Computed values

amorphous indium gallium oxide with an atomic In:Ga ratio of 2:1, O atom (bonded to 3 In and 1 Ga; 3.67 Å from the defect) at an O vacancy (charge 0; the missing O was bonded to 1 In and 2 Ga; nearest metals In at 1.8 Å, Ga at 1.8 Å, Ga at 2.7 Å, Ga at 3.0 Å and In at 3.6 Å); LAK on r²SCAN geometries (remark: such values missed their lab check; a learned potential made the glass; the structure isn't a minimum in HSE06; it may ionize in a larger cell); quadrupole coupling C_Q of ¹⁷O -2.33 MHz
amorphous Ga-Zn oxide (Ga:Zn = 1:1), O atom (bonded to 1 Ga and 2 Zn; 3.15 Å from the defect) at an O vacancy (charge 0; the missing O was bonded to 2 Ga and 1 Zn; nearest metals Zn at 1.4 Å, Ga at 1.7 Å, Ga at 3.0 Å, Ga at 3.1 Å and Ga at 3.4 Å); LAK on r²SCAN geometries (remark: such values missed their lab check; a learned potential made the glass; the sign means little, as η is near 1); quadrupole coupling C_Q of ¹⁷O -3.68 MHz
amorphous In-Ga-Zn oxide (In:Ga:Zn = 1:4:1), O atom (bonded to 4 Ga at 1.89 to 2.12 Å), defect-free, quenched sample 8; HSE06 on r²SCAN geometries (remark: such values missed their lab check; a learned potential made the glass); quadrupole coupling C_Q of ¹⁷O 1.92 MHz